r2SCAN+rVV10 run on Sn2Ge3SeTe4 (space group R3m), -1.6% biaxial strain in the (11-20) plane finished: lowest optical phonon at the zone centre (negative if imaginary) = 33.64 cm⁻¹
DFT (r2SCAN) run on marcasite-type NiSe2 (space group Pnnm) finished: lowest optical phonon at the zone centre (negative if imaginary) = 81.44 cm⁻¹
HSE06+D3(BJ) run on ZrSe2I2 (space group C2/m), under biaxial strain of +1% in the (001) plane finished: lowest optical phonon at the zone centre (negative if imaginary) = 47.23 cm⁻¹
r2SCAN+D3(BJ)-ATM run on Al4InP3Se3 (space group Pmm2), lattice fixed to that of Al4GaP3Se3 finished: lowest optical phonon at the zone centre (negative if imaginary) = 50.17 cm⁻¹, mean electronic relative permittivity = 6.726, long-wavelength refractive index (mean over directions) = 2.593
HISS run on Cs2HgSiSe4 (space group I-42m) finished: lowest optical phonon at the zone centre (negative if imaginary) = 31.64 cm⁻¹
DFT (PBEsol) run on LaTi2Ga2 (space group I4/mmm) finished: lowest optical phonon at the zone centre (negative if imaginary) = 120.8 cm⁻¹
vdW-DF3-opt1 run on AlPSiS (space group P3m1) finished: lowest optical phonon at the zone centre (negative if imaginary) = 91.39 cm⁻¹
DFT (PBEsol) run on rock-salt ZrN (space group Fm-3m), sheared by +4.5% between the [001] and [110] axes finished: lowest optical phonon at the zone centre (negative if imaginary) = 495.5 cm⁻¹
MACE-MPA-0+D3(BJ) (machine-learned potential) run on AuBGeO4 (space group I-4) finished: lowest optical phonon at the zone centre (negative if imaginary) = 52.39 cm⁻¹
DFT (r2SCAN) run on BeAl2Te3Se (space group P1), [100] axis strained uniaxially by +3% finished: lowest optical phonon at the zone centre (negative if imaginary) = 77.90 cm⁻¹, mean electronic relative permittivity = 6.730, long-wavelength refractive index (mean over directions) = 2.594
DFT (r2SCAN) run on LaNiGa3 (space group I4mm) finished: lowest optical phonon at the zone centre (negative if imaginary) = 84.37 cm⁻¹
MACE-MPA-0 (machine-learned potential) run on RbCeS2 (space group R-3m), [1-100] axis strained uniaxially by +1.2% finished: lowest optical phonon at the zone centre (negative if imaginary) = 64.25 cm⁻¹
hybrid DFT (HSE06) run on orthorhombic NiGe (space group Pnma), [001] axis strained uniaxially by -2% finished: lowest optical phonon at the zone centre (negative if imaginary) = 109.2 cm⁻¹
DFT (r2SCAN) run on Nb4Mo3Pt (space group Pmmm), +4.5% biaxial strain in the (001) plane finished: lowest optical phonon at the zone centre (negative if imaginary) = 67.19 cm⁻¹
DFT (r2SCAN) run on Zn2As2O7 (space group C2/m) finished: lowest optical phonon at the zone centre (negative if imaginary) = -76.24 cm⁻¹
DFT (r2SCAN) run on wurtzite BeO (space group P63mc) finished: lowest optical phonon at the zone centre (negative if imaginary) = 338.3 cm⁻¹, mean lattice thermal conductivity at 300 K = 353.9 W/(m K), lattice thermal conductivity across the c axis at 300 K = 356.8 W/(m K), lattice thermal conductivity along the c axis at 300 K = 348.3 W/(m K), mean lattice thermal conductivity at 300 K with a single isotope of each element = 362.1 W/(m K); vs expt.: thermal conductivity = 250 W/(m K) (wurtzite, ceramic), thermal conductivity = 370 W/(m K) (bromellite, in the basal plane), thermal conductivity = 2.5 W/(cm K), or 250 W/(m K) (approximate)